Calculations on an O vacancy holding one H (charge 0; as H on metal; the missing O was bonded to 4 In; nearest metals In at 2.0 Å, In at 2.2 Å, In at 2.2 Å, In at 2.7 Å and Zn at 3.6 Å) in amorphous In-Zn-O with In:Zn = 2:1 with HSE06 (remark: not checked against measurements; a learned potential made the glass; it may ionize in a larger cell) yield an energy of charge state q minus the mean energy of states q−1 and q+1 (q is never stable when positive) of 0.96 eV. With HSE06, we obtain for an O vacancy (charge +1; the missing O was bonded to 1 In, 1 Ga and 2 Zn; nearest metals Ga at 1.6 Å, Zn at 1.9 Å, Zn at 2.3 Å, In at 2.7 Å and Ga at 3.5 Å) in amorphous In-Ga-Zn oxide (In:Ga:Zn = 1:3:2) (remark: not checked against measurements; a learned potential made the glass) an energy of charge state q minus the mean energy of states q−1 and q+1 (q is never stable when positive) of 0.50 eV.